Calculated properties

According to MACE-MPA-0 (machine-learned potential), tetragonal MoFeGa2Ge2 (P-4m2, #115) has a V/N of 15.6 Å³ per atom.
According to MACE-MPA-0 (machine-learned potential), NaCu4SO3 (P3m1) has a V/N of 12.7 Å³ per atom.